crystal, symmetry, method, Fermi-level density of states [per eV per atom]
CaMn2Ge2, No. 139, DFT-r2SCAN, 0.25
Ni7Rh2Pd, P-1, DFT-r2SCAN, 0.99
MgInGe, P-62m, DFT-r2SCAN, 0.30
CaAlSn2, No. 139, DFT-r2SCAN, 0.30
MgNi4Rh, No. 216, DFT-r2SCAN, 1.27
YNi4Si, No. 65, DFT-r2SCAN, 0.59
Sc3Zr3FeSb2, No. 189, DFT-r2SCAN, 0.51
La2Sn3, No. 2, DFT-r2SCAN, 0.43